ωB97M-V/SMD//B3LYP-D4 with no outer waters gives aqueous-phase [Ni(HS)(H2O)5]+ (octahedral, triplet; ligand, in any protonation state: sulfide) a Wiberg bond order from Ni to HS of 0.38, a minimum nickel–water Wiberg bond index of 0.13 and a largest Ni–water Wiberg bond order of 0.15.